Simulation summary

Li3LaBi2 [P-3m1, #164], biaxial ε∥ = +2%, (0001) plane | GGA-PBEsol (remark: without LO-TO splitting) | ω_max(Γ): 336 cm-1